First-principles data

Crystal, System, Theory, Remark, Result
"amorphous WO3 with 4.1 OH per nm² (a model of tungsten's native oxide), carrying the product of O-H* + Ru(EtCp)(NC4H4) → O-Ru(EtCp)* + pyrrole", "reaction Ru(EtCp)* + H2 → RuH* + EtCpH, 1.46 nm² cell, gas at 10 Pa", transition-state theory on optB88-vdW//r²SCAN+rVV10, not checked against measurements; a lower path may exist; one patch of a glass that a learned potential made; the reference surface relaxed to a lower form; with estimated vibrations, log10 of the reverse rate constant in s⁻¹ (250 °C) 8.0
methylated a-SiO₂ (SiOCH model) with 2.8 Si-CH₃ and 1.4 OH per nm², "reaction [C9H17N2]* + Ru(tmm)(CO)3 → [C9H17N2]Ru(tmm)(CO)2* + CO (Ru(tmm)(CO)3 = tricarbonyl(trimethylenemethane)ruthenium) at a full inhibitor layer of 1,3-diisopropylimidazol-2-ylidene (bound by IiPr + H* → C9H17N2*; 0.7 per nm²), 1.45 nm² cell, gas at 10 Pa", transition-state theory on HSE06-D3(BJ)//r²SCAN+rVV10, "not checked against measurements; a higher saddle may lie on the way; a product has no bond to the surface, and might desorb; an upper limit; from a constrained structure, not a true saddle; one patch of a glass that a learned potential made; the slab may have a lower form; with estimated vibrations", log10 of the reverse rate constant in s⁻¹ (250 °C) 6.7
amorphous HfO₂ with 6.7 OH per 100 Å² of surface, "reaction [C6H6N]* + Hf(OiPr)4 → OiPr* + [C6H6N]Hf(OiPr)3 (Hf(OiPr)4 = tetraisopropoxohafnium) at a full inhibitor layer of aniline (bound by aniline + OH* → C6H6N* + H2O; 4.2 per nm²), 1.19 nm² cell, gas at 10 Pa", transition-state theory on ωB97M-V//r²SCAN+rVV10, "not checked against measurements; from a constrained structure, not a true saddle; one patch of a glass that a learned potential made; with estimated vibrations", log10 of the reverse rate constant in s⁻¹ (250 °C) 5.5; log10 of the reaction probability per collision (250 °C) -10.6
"Si0.5Ge0.5(100), with OH on each dimer's Si and H on its Ge, on alternate sides of the row", "reaction Ge-H* + RuO4 → Ge-(RuO4·H)*, 1.22 nm² cell, gas at 10 Pa", transition-state theory on HSE06-D3(BJ)//r²SCAN+rVV10, "r2SCAN+rVV10 missed its lab check on sticking probabilities; a lower, reacted state exists; its electronic state is in doubt; one random arrangement of the alloy", log10 of the reverse rate constant in s⁻¹ (250 °C) -17.6; log10 of the reaction probability per collision (250 °C) 0.0
"hydroxylated monoclinic ZrO2(-111), with 4.5 bridging OH per nm², carrying the product of O-H* + Ru(dmpd)2 → O-Ru(dmpd)* + Hdmpd", "reaction Ru(dmpd)* + H2 → RuH(dmpd)* + H* (with that H on an atom that held the fragment), 1.33 nm² cell, gas at 10 Pa", transition-state theory on optB88-vdW//r²SCAN+rVV10, not checked against measurements; the precursor's own reaction is doubtful, log10 of the reverse rate constant in s⁻¹ (250 °C) 7.8
silicon (100)-(2×1) surface in which every dimer carries one NH₂ group and one hydrogen atom (NH₂ always on the same side of the row), "reaction N-H* + MoOCl4 → N-MoOCl3* + HCl, 1.18 nm² cell, gas at 10 Pa", transition-state theory on rev-vdW-DF2//r²SCAN+rVV10, this method missed its lab check on sticking probabilities; the adsorbed by-product has given its proton to another atom; the path was followed in a higher electronic state, log10 of the reverse rate constant in s⁻¹ (250 °C) 5.3
bare Ru(0001), "reaction Al(iBu)3 → Al(iBu)2* + iBu* (Al(iBu)3 = triisobutylaluminium) at a full inhibitor layer of aniline (bound by aniline → C6H6N* + ½ H2; 1.9 per nm²), less one molecule per cell,, 1.57 nm² cell, gas at 10 Pa", transition-state theory on rev-vdW-DF2//r²SCAN+rVV10, "not checked against measurements; from a constrained structure, not a true saddle; with estimated vibrations", "log10 of the reverse rate constant in s⁻¹ (250 °C) 9.2; log10 of the forward rate per site in s⁻¹, ignoring the reverse reaction (250 °C) 4.2"
clean TiN (100) facet, "reaction HfCl4 → HfCl3* + Cl* at a full inhibitor layer of aniline (bound by aniline → C6H6N* + ½ H2; 4.5 per nm²), less one molecule per cell,, 1.78 nm² cell, gas at 10 Pa", transition-state theory on rev-vdW-DF2//r²SCAN+rVV10, "not checked against measurements; from a constrained structure, not a true saddle; the top may be a constrained point on the way into the layer; with estimated vibrations", log10 of the reverse rate constant in s⁻¹ (250 °C) -10.0; log10 of the reaction probability per collision (250 °C) -5.3
amorphous Si₃N₄ surface with 4.3 F atoms and 4.3 NH groups per nm², "reaction N-H* + Ru(EtCp)2 → N-Ru(EtCp)* + EtCpH (Ru(EtCp)2 = bis(ethylcyclopentadienyl)ruthenium), 1.16 nm² cell, gas at 10 Pa", transition-state theory on optB88-vdW//r²SCAN+rVV10, r2SCAN+rVV10 missed its lab check on sticking probabilities; its edge-sharing tetrahedra may be unusually reactive; one patch of a glass that a learned potential made; the slab has a lower form, log10 of the reverse rate constant in s⁻¹ (250 °C) 5.1
bare W(110), "reaction Ru(acac)3 → C15H20O6Ru* + H* (by C-H scission; Ru(acac)3 = tris(acetylacetonato)ruthenium), 1.48 nm² cell, gas at 10 Pa", transition-state theory on optB88-vdW//r²SCAN+rVV10, r2SCAN+rVV10 missed its lab check on sticking probabilities; a lower path may exist; crowded by its periodic images, log10 of the reverse rate constant in s⁻¹ (250 °C) 4.5; log10 of the reaction probability per collision (250 °C) 0.0
bare Pt(111), "reaction [C4H9O3P]H* + MoO2Cl2 → [C4H9O3P]MoO2Cl* + HCl at a full inhibitor layer of butylphosphonic acid (bound by BuPO3H2 → PC4H10O3* + ½ H2; 4.8 per nm²), 1.67 nm² cell, gas at 10 Pa", transition-state theory on rev-vdW-DF2//r²SCAN+rVV10, not checked against measurements; a chelated product may be lower; with estimated vibrations, log10 of the reverse rate constant in s⁻¹ (400 °C) 12.4
bare molybdenum(110), "reaction CoCp2 → C10H9Co* + H* (by C-H scission; CoCp2 = bis(cyclopentadienyl)cobalt), 1.12 nm² cell, gas at 10 Pa", transition-state theory on rev-vdW-DF2//r²SCAN+rVV10, this method missed its lab check on sticking probabilities; crowded by its periodic images, log10 of the reverse rate constant in s⁻¹ (250 °C) 4.2; log10 of the reaction probability per collision (250 °C) 0.0
bare cobalt(0001), "reaction C4H9S* → C4H9* + S* at a full inhibitor layer of butanethiol (bound by BuSH → C4H9S* + ½ H2; 6.1 per nm²), 1.47 nm² cell", transition-state theory on r²SCAN+rVV10, this method missed its lab check on layers' densities and losses; other bonds change too; the products may lie far above their lowest places; with estimated vibrations, log10 of the reverse rate constant in s⁻¹ (250 °C) 12.1
amorphous Al₂O₃ with 7.2 OH per 100 Å² of surface, "reaction O-[C4H12NSi]* + WCl5 → O-WCl4* + [C4H12NSi]Cl at a full inhibitor layer of bis(dimethylamino)dimethylsilane (bound by SiMe2(NMe2)2 + H* → SiC4H12N* + C2H7N; 1.8 per nm²), 1.11 nm² cell, gas at 10 Pa", transition-state theory on rev-vdW-DF2//r²SCAN+rVV10, "not checked against measurements; from a constrained structure, not a true saddle; one patch of a glass that a learned potential made; the slab has a lower form; the true top may be higher; with estimated vibrations", log10 of the reverse rate constant in s⁻¹ (400 °C) 7.8; log10 of the reaction probability per collision (400 °C) -3.4
"bare cubic TaN(100), distorted", "reaction Ta(NMe2)5 → Ta(NMe2)4* + NMe2* (Ta(NMe2)5 = pentakis(dimethylamido)tantalum), 1.54 nm² cell, gas at 10 Pa", transition-state theory on optB88-vdW//r²SCAN+rVV10, r2SCAN+rVV10 missed its lab check on sticking probabilities; a higher saddle may lie on the way; a structure isn't fully relaxed; its electronic state is in doubt; the ideal slab's distortion is peculiar to this cell; the saddle covers only part of the step; the saddle may be that of another motion, log10 of the reverse rate constant in s⁻¹ (250 °C) -10.6; log10 of the reaction probability per collision (250 °C) 0.0
wurtzite-type CoO(0001) surface with a bridging OH coverage of 5.7 nm⁻² (model of the native oxide of Co), "reaction MoCl5 → MoCl4* + Cl* at a full inhibitor layer of butanethiol (bound by BuSH + OH* → C4H9S* + H2O; 5.7 per nm²), 1.40 nm² cell, gas at 10 Pa", transition-state theory on r²SCAN+rVV10, "not checked against measurements; a higher saddle may lie on the way; a surface atom is drawn up, over an unknown barrier; from a constrained structure, not a true saddle; its electronic state is in doubt; other bonds change too; the inhibitors move aside, over an unknown barrier; the top is only an upper limit; the top may be a constrained point on the way into the layer; with estimated vibrations", log10 of the reverse rate constant in s⁻¹ (400 °C) -1.0